| compound | case | functional | remark | result |
|---|---|---|---|---|
| c-In2O3 | Mo_{In} defect, In site (6 × O, 2.13–2.23 Å), q = +3 | DFT (r2SCAN) | - | average Bader charge of 4 O atoms 1.9 Å from the defect center -1.12 e; average Bader charge of 2 O atoms 2.2 Å from the defect center -1.26 e; average Bader charge of 2 In atoms 3.4 Å from the defect center 1.93 e; average Bader charge of 4 In atoms 3.5 Å from the defect center 1.93 e; average Bader charge of 2 O atoms 3.8 Å from the defect center -1.27 e; atoms-in-molecules (AIM) charge of one indium atom 3.8 Å from the defect's center 1.94 e |
| Ge(C3H3O4)(OH)3(H2O) + C3H4O4 = Ge(C3H2O4)2(H2O)2 + 2 H2O (aqueous) | ligand, in any protonation state: malonate | PBE0-D3(BJ)/SMD//B3LYP-D4 with 12 explicit outer waters | not checked against measurements, and ωB97M-V/SMD's mean absolute error on binding constants is 1.8 log units | base-10 logarithm of the equilibrium constant at 25 °C 4.3 |
| adsorbate-free Ru (0001) facet | N atom (bonded to 2 C and Ta, and to Ru of the surface; one of 3 alike) of intact adsorbed Ta(NMe2)5, θ = 0.99 nm⁻² | PBEsol ΔSCF on r²SCAN+rVV10 geometries | not checked against measurements; at best metastable, as a reacted form is lower | core-level N 1s binding-energy shift (relative to N bonded to 2 C and Ta in gaseous Ta(NMe2)5, 1.45, 1.45 and 2.04 Å from its heavy neighbours, after adding the adsorbate-free surface's work function) 0.72 eV |
| amorphous SiO2 with a surface OH concentration of 4.1 × 10¹⁴ cm⁻² | etch step (*O)2Si(OH)2 + HF(g) → (*O)2SiF(OH) + H2O(g) (HF replacing OH), site with one Si atom initially bonded to four O atoms (1.60, 1.63, 1.64, 1.64 Å), 1.45 nm² surface cell | transition-state theory on HSE06-D3(BJ)//r²SCAN+rVV10 | r2SCAN+rVV10 missed its lab check on barriers; one patch of a glass that a learned potential made; one site of one small amorphous model; the surface is metastable, as it has a lower form | log10 of the rate per empty site in s⁻¹ for gas-phase reactant at 1 Torr crossing the barrier at 25 °C -4.0; log10 of the rate per empty site in s⁻¹ for gas-phase reactant at 1 Torr crossing the barrier at 250 °C -1.4; log10 of the rate per empty site in s⁻¹ for gas-phase reactant at 1 Torr crossing the barrier at 600 °C 0.1; log10 of the rate constant (s⁻¹) from the adsorbed state at 25 °C -3.2; log10 of the rate constant (s⁻¹) from the adsorbed state at 250 °C 3.2; log10 of the rate constant (s⁻¹) from the adsorbed state at 600 °C 6.6 |